Simulation summary

| crystal | symmetry | system | theory | remark | result |
|---|---|---|---|---|---|
| adlayer of NiCp on Ni/Si-terminated NiSi(010) (axes b < a < c) | - | 1.16 nm² surface supercell | rev-vdW-DF2 | a forced packing, past saturation | work function at an adsorbate density of 4.3 nm⁻² 4.24 eV; average Bader charge per adsorbate at a coverage of 4.3 nm⁻² -0.42 e |
| monoclinic hafnium(IV) oxide | - | C–H defect pair (C_O–H_i), 3-fold Hf-coordinated O site, mean distance 2.08 Å, total magnetic moment 0 μB for q = +1 and 1 μB for q = 0 | r2SCAN | it has rearranged away from the named sites; one charge is never the lowest (negative U) | mass-weighted lattice relaxation ΔQ between the +1 and 0 charge states 5.79 amu^½ Å; maximum atomic displacement between charge states +1 and 0 0.78 angstrom |
| diamond (carbon) | - | C–C defect pair (C_i–C_i), global-minimum configuration found for each charge state | DD-r²SCAN | - | trace of the relaxation volume tensor for q = +1, EF at the VBM 18.8 Å³; relaxation volume ΔV_rel of the +1 charge state, Fermi energy at the conduction band edge 19.7 Å³; minimum dE_f/dε over defect orientations for biaxial tensile strain in the (001) plane, q = +1, EF at the VBM -1044 meV/%; max. slope of formation energy vs. (001) biaxial tensile strain across orientational variants of the defect, q = +1, EF = VBM -862 meV/%; minimum ∂E_form/∂ε over orientations, uniaxial tension along [110] with lateral relaxation, charge state +1, Fermi level at Ev -876 meV/%; upper limit over orientations of the formation energy vs. tensile strain slope, uniaxial stress along [110], charge +1, Fermi energy at the valence band edge -111 meV/% |
| rock-salt ZrN | Fm-3m | As on N's site next to a vacancy of N, in the lowest form on its migration path | r2SCAN | a rival form or path lies close; not checked against measurements | Ω_rel 15.4 Å³ |
| Σ5 (210)[001] symmetric tilt grain boundary in diamond-cubic Ge | - | - | r2SCAN | not checked against measurements | work of decohesion to relaxed, pristine free surfaces 2.00 J/m2; W_sep (perfect crystal, cleaved on the boundary planes) 2.36 J/m2 |
| amorphous In-Ga-Zn oxide (In:Ga:Zn = 4:1:1) | - | O vacancy (charge +1; the missing O was bonded to 2 In and 1 Ga; nearest metals In at 1.5 Å, Ga at 2.6 Å, In at 2.7 Å, Zn at 3.2 Å and In at 4.7 Å) | HSE06 | not checked against measurements; a learned potential made the glass | energy relative to the average of the two neighboring charge states (positive if this form is never stable) 0.72 eV |
| SiF3⁻ + I dissociation channel of electron attachment to an isolated SiF3I molecule | - | - | PBE0-D3(BJ)//ωB97X-D3(BJ) | not checked against measurements | minimum energy thermochemically required for the reaction at 0 K 1.05 eV |
| VN | P-6m2 | Co on V's site, rich limits set by the pure elements or spontaneous vacancies, ignoring other compounds | PBEsol on r²SCAN geometries | not checked against measurements | heat of solution of bulk cobalt at the V-rich limit 3.48 eV; heat of solution of bulk cobalt at the N-rich limit 0.72 eV |
| 4H-carborundum | - | Zn on the C site (Zn_C), 4H polytype, hexagonal carbon site, q = +1, 3 unpaired spins, without phonon-carrier scattering, defect density 1e20 cm⁻³, orientation-averaged | HSE06 (partly with r²SCAN force constants) + T-matrix and Boltzmann transport | the same calculation in r2SCAN missed its lab check on dopants that give free carriers; the defect's scattering is probably a little low; leaves out scattering by the defect's spin or reorientation; from a small supercell, whose images affect the defect strongly | relative decrease in lattice thermal conductivity κL at 300 K 63 %; added lattice thermal resistivity Δ(1/κL) at 300 K 3.6 m K/kW |
| reaction Ta((CH3)3CN)(N(CH3)2)2(NH3)* → Ta((CH3)3CN)(N(CH3)2)(NH3)* + N(CH3)2* on N-terminated ε-TaN(10-11) | - | - | rev-vdW-DF2 | the barrier may be too low, as DFT didn't follow the whole path | Ta-N separation at the saddle point for the dissociating bond 3.22 angstrom; TS imaginary mode frequency with a frozen slab (absolute value) 66 1/cm; net adsorbate charge at the transition state from Bader analysis -0.15 e; ZPE difference between transition state and initial state -0.11 eV |
| hafnium zirconate | Pc | C–N defect pair (C_O–N_O), polar orthorhombic phase, Hf and Zr in alternate (001) planes, charge +1, at a 4-fold site of O, C1 symmetry, atom: the defect's C, with 1 N, 2 Zr, 2 Hf and 2 O as neighbours | r2SCAN | - | single-atom spring constant k_max along the stiffest direction with all other atoms clamped 48.1 eV/Å²; intermediate principal value of the onsite force-constant tensor Φii (all other atoms clamped) 20.1 eV/Å²; on-site force constant along the softest direction (all other atoms fixed) 6.59 eV/Å² |
| OH-terminated amorphous InGaZnO4 (6.9 OH nm⁻²) | - | O atom (in C6H15O3Si; bonded to C and Si; accepting an H bond from O; one of 2 alike) of the adsorbed product of the step O-H* + Si(OEt)4 → O-Si(OEt)3* + EtOH, adsorbate coverage of 0.86 per nm² | r²SCAN+rVV10 | one small patch, and a learned potential made the glass; the surface is metastable, as it has a lower form; the product may have lower forms | bond length d(O-C) 1.43 angstrom; bond length d(O-Si) 1.64 angstrom; hydrogen-bond distance to the H of the donor O–H group 2.01 angstrom; vertical offset Δz from the highest non-H atom of the pre-adsorption surface 1.5 angstrom |
| Cu at the (20-21)[1-210] symmetric tilt grain boundary in hcp Ru | - | one solute atom per 0.72 nm² | r2SCAN | only its sign was checked against measurements; the host has moments that may be an artifact | Rice-Wang change in work of separation per solute atom, solute at its most stable site on either fracture surface (negative if embrittling) -0.63 eV; change in work of separation per unit area (solute at its most stable site on either fracture surface) -0.14 J/m2 |
| amorphous In-Ga-Zn oxide (In:Ga:Zn = 2:1:1) | - | 17 O atoms (those within 4 Å of the defect) at an O vacancy holding two H (charge 0; as two H on metals; the missing O was bonded to 1 In, 1 Ga and 2 Zn; nearest metals In at 1.9 Å, Ga at 2.0 Å, Zn at 2.1 Å, Zn at 2.2 Å and Zn at 3.6 Å) | r2SCAN | not checked against measurements; a learned potential made the glass | average defect-induced change in the initial-state O 1s binding energy of the same atoms 0.04 eV |
| aluminum substituted on the hafnium site at the 180° domain wall on (100) in ferroelectric Pca2_1 HfO2 | - | DW type: tetragonal pattern conserved with no polar-layer offset, charge: -1, defect position in nonpolar parent cell: (0, 0, 0), DW area per defect: 51 Å² | LDA on r²SCAN+rVV10 geometries | not checked against measurements; the fixed cell favours places midway through a step; uncorrected for its images' field, which can attract the wall | defect–domain-wall binding energy (positive = attractive) 0.106 eV |
| 2H-molybdenum(IV) selenide | P6_3/mmc | Br on the Se site (Br_Se) | DD-RSH-CAM | this method missed its lab check on levels | free-to-bound emission linewidth at 300 K (hole capture in charge state 0) 0.23 eV |
| Pt2Si | I4/mmm | Si on Pt's site | r2SCAN | - | point-defect relaxation volume from a 96-site supercell calculation 0.4 Å³; net atomic charge of antisite Si from Bader analysis 0.40 e |
| B-ditantalum pentoxide | C2/c | Au in an interstitial position (Au_i) | HSE06 | this charge state isn't settled | minimum Au–O interatomic distance in charge state +5 1.92 angstrom; minimum Au–O interatomic distance in charge state +3 1.97 angstrom; minimum Au–O interatomic distance in charge state +1 2.00 angstrom |
| dissociation of adsorbed SiHOC(CH3)(CHC(CH3)(O)) into adsorbed SiOC(CH3)(CHC(CH3)(O)) and an adsorbed H atom on the (321) surface of Mo | - | - | r²SCAN+rVV10//rev-vdW-DF2 | not checked against measurements | reaction energy relative to isolated adsorbed species, without coadsorbate interactions -0.59 eV |
| an adlayer of atomic O on Si-terminated C54-TiSi2(111) | - | 1.36 nm² cell | rev-vdW-DF2 | not checked against measurements; the surface itself rearranges; may be far too high, as forms that rebuild the surface were set aside | ΔEf per adsorbate at 17.6 nm^-2 vs. O2(g), mean -3.91 eV |
| α-cristobalite SiO2(101) with a surface Si–CH3 density of 4.9 nm⁻² | - | N atom (in C2H6N; bonded to 2 C, and to Si of the surface) of reacted Sn(NMe2)4 (split into C7H21N3Sn (with CH3 from the slab, with no bond to the surface) and C2H6N (on Si)), adsorbate coverage of 0.61 per nm² | HSE06 ΔSCF on r²SCAN+rVV10 geometries | its lab check passed, but had no case like this; other products may be lower | N 1s binding energy (referenced to the vacuum level of the adsorbate-free surface, calibrated to one measured line) 403.15 eV |
| adsorbed SiBrCH3 on W(110) | - | - | rev-vdW-DF2 | this method missed its lab check; some starts fell apart, so it may be short-lived | E_f (vs. CH4(g), SiH4(g), HBr(g), H2(g)) 0.41 eV |
| face-centred cubic Cu(111) / N / face-centred cubic Cu(111) stack with N at 12 × 10¹⁴ cm⁻² | - | sequence given from the bottom, parallel close-packed rows, twinned leads | PBEsol | the same calculation in r2SCAN missed its lab check; an idealized interface; the parted faces rebuild; a lower structure may exist | lowest work of separation over all cuts 1.77 J/m2 |
| initially bare NiAl(110), after adsorbing 4.3 F per nm² | - | reaction 1/2 F2(g) → F(surface), 0.92 nm² cell | RPBE//r²SCAN+rVV10 | r2SCAN+rVV10 missed its lab check; a rebuilt layer, which a real surface needn't reach | ΔEr averaged over coverage from 0 to this value -3.59 eV; average reaction energy from 1.1 per nm² to this coverage -3.65 eV |
| Si substituting for Ti at the coincidence interface of C54 TiSi2(001) with Ti-terminated TiN(111) | - | one antisite defect in every 1.38 nm², 7:19 surface cells coincident, 4.2° twist, TiN lattice strained by -3.1% and -3.6%, axes ordered from a (shortest) to c (longest) | PBEsol | the same calculation in r2SCAN missed its lab check; an idealized interface, with no sites tried inside the TiN; the host has moments that may be an artifact; the interface was relaxed in a higher electronic state; the conductor would break within itself first | antisite-induced change in W_sep per atom, Rice–Wang thermodynamic model, antisite on the TiSi2 fracture surface (negative if embrittling) -0.05 eV |
| 3-layer stack of α-In2Se3 (fourfold side down) in AbBcA CbBaC AbBcA stacking | - | stacking sequence read from the bottom up, capital letters denote anions | optB86b-vdW | not checked against measurements; rough, as the gap is nearly or fully closed | interlayer spacing between layers 1 and 2 from the bottom (nearest atomic planes) 2.964 angstrom; interlayer spacing between layers 2 and 3 from the bottom (nearest atomic planes) 2.960 angstrom |
| Re substituting for Zr in free-standing monolayer 1T-ZrS2 | - | - | HSE06 | - | most stable charge state for EF at midgap 0.00 e; largest stable q (signed) 1 e; minimum stable defect charge q_min -1 e |
| amorphous ZrSiO4 | - | reaction Zr-O + H2O → Zr-OH + H-O of one molecule with one Zr-O bond, at one 1.99 Å bond picked as typical, with the attacked Zr bonded to 8 O, and the leaving O to 1 Si and 1 Zr at an angle of 160° to the bond, with the molecule beside it, before it reacts | r²SCAN+rVV10 | a learned potential made the glass; other bonds change too | r(Zr_attacked–O_leaving) 2.07 angstrom; distance of the molecule's oxygen atom from the attacked zirconium atom 3.80 angstrom; d(O_molecule–H_transferred) 1.03 angstrom; separation between the departing oxygen and the hydrogen being transferred 1.48 angstrom |
| hexagonal lanthanum sesquioxide | P-3m1 | C on the La site (C_La), charge +3, spin 1, about C1 symmetry, nucleus: La with 7 O at 2.35 to 2.77 Å, 2.77 Å from the atom with the most spin | DD-PBE0 on HSE06 geometries | a lower, rearranged state exists; not fully relaxed; the isotropic part lacks core polarization | ¹³⁹La isotropic hyperfine coupling constant -9.99 MHz; b(¹³⁹La) (A∥ = a_iso + 2b) 0.79 MHz |
| hafnon (hafnium(IV) silicate) | - | vacancy on the Hf sublattice (V_Hf), charge -3, spin 1/2, about Cs symmetry, nucleus: Hf with 8 O at 2.11 to 2.26 Å, 4.56 Å from the atom with the most spin | r²SCAN on HSE06 geometries | this charge is never the stable one; the isotropic part lacks core polarization | ¹⁷⁷Hf isotropic hyperfine parameter a_iso -1.57 MHz; b(¹⁷⁷Hf) in A∥ = a + 2b -0.06 MHz |
| Sr on the Hf sublattice paired with a missing O atom at the 180° ferroelectric domain wall on (010) in polar orthorhombic (Pca2₁) Hf0.5Zr0.5O2 | - | tetragonal motif retained, polar layers lined up, [001] layered cation order, net defect charge 0 e, frac. coords (0, 0, 0) and (0.25, -0.25, 0.25) in the nonpolar parent, O site (CN 3), 53 Å² of DW per defect, DW migration via O displacement within its own cation tetrahedron | HSE06 on r²SCAN+rVV10 geometries | not checked against measurements | ΔE‡ for motion of the undefected domain wall, same area of wall 0.145 eV |
| gas-phase reaction In(OH)2 → In(OH) + OH | - | - | PBE0-D3(BJ) | - | In-O bond distance to the departing ligand in the reactant complex 2.004 angstrom; overall Wiberg-Mayer bond order between the leaving ligand and the rest of the complex 0.86; relaxed force constant of the cleaved bond, before cleavage 255 N/m; net charge on the dissociating ligand in the undissociated reactant from Bader analysis -0.59 e; vertical bond dissociation energy, electronic energy only 185 kJ mol⁻¹ |